| formula | space group | system | method | remark | b(⁹¹Zr) (axial hf coupling, A∥ = a + 2b) [MHz] |
|---|---|---|---|---|---|
| monoclinic zirconium oxide | P2_1/c | substitutional Ta impurity at the Zr site adjacent to a substitutional Si impurity at the Zr site (Ta(Zr)–Si(Zr)), charge 0, spin 1/2, about C1 symmetry, nucleus: Zr with 7 O at 2.04 to 2.28 Å, 3.47 Å from the atom with the most spin | r2SCAN on HSE06 geometries | hardly checked against measurements for such a metal; this charge is never the stable one; the isotropic part lacks core polarization; in a test radical the isotropic part was over 25% off the all-electron value | -1.18 |